Formula; Symmetry; Case; Theory; Ionization energy [eV]
SnAg2BeS4(100) slab; I-42m, tetragonal; t_film = 10.5 Å; HISS; 6.25
HgCdMgS3(010) slab; Imm2, orthorhombic; t_film = 4.1 Å; hybrid DFT (HSE06); 6.45
MgC2; -; (110)-oriented film, approximately 14 Å thick, with Si on the outermost C sites; hybrid DFT (HSE06); 5.99
CdHg2ZnS4; I-42m; (100) surface, 14.3 Å film; HISS+SOC; 7.37
IrCs3H6(110) slab; Fm-3m, cubic; t_film = 6.3 Å; TM; 2.64
Sn2Pb3S5(100) slab; C2/m, monoclinic; t_film = 10.6 Å; DFT (r2SCAN); 5.05
CoBiO3(100) slab; Pnma, orthorhombic; t_film = 10.9 Å; DFT (PBEsol); 4.73
ordered In0.5Ga0.5As(100) slab; P-4m2, tetragonal; t_film = 14.5 Å; HISS; 5.42
SrAg2Te2; P-3m1; (11-20) surface, 9.3 Å film; DFT (PBEsol); 4.42
SnAg2Se3(010) slab; Cmc21, orthorhombic; t_film = 11.0 Å; hybrid DFT (HSE06); 5.95
AcScTeO6; P312; (11-20) surface, 10.7 Å film; DFT (PBEsol); 6.61
scheelite-type LuVO4; I41/a; (101) surface, 13.5 Å film; r2SCAN+D3(BJ)-ATM; 6.36